First-principles data

Compound  System  Functional  Remark  ΔEB(Zn 1s, initial state) with respect to the pristine-film Zn average [eV]  Defect-induced initial-state shift in the Zn 1s binding energy of the same atom [eV]
low-density non-crystalline InGaZnO₄ (mass density 5.53 g/cm³)  Zn atom (bonded to 4 O; 3.11 Å from the defect) at an O vacancy (charge +2; the missing O was bonded to 1 Ga and 2 Zn; nearest metals Zn at 2.2 Å, Ga at 2.3 Å, Zn at 2.5 Å, Zn at 3.1 Å and Ga at 3.7 Å)  DFT-r2SCAN  not checked against measurements; a learned potential made the glass; without the cell's charged background, about 0.2 eV higher per unit of positive charge; with the core hole its sign may differ  -0.47  -0.07